Calculated properties

* PtPdS4 (P2/m, #10), two-dimensional structure, 1L nanosheet: LDA calculated minimum direct energy gap 1.202 eV